Simulation summary

Crystal  System  Theory  Remark  Work of cleaving inside the CoSi, leaving its interfacial layer attached [J/m²]
coincidence interface of B20 CoSi(001) with Ta-terminated WC-type TaN(0001)  matched at 8:21 surface cells, rotated by 0°, TaN strained by -0.5% and -1.5%  DFT (PBEsol)  not checked against measurements; an idealized interface; the interface was relaxed in a higher electronic state; its electronic or magnetic state is unsure  3.52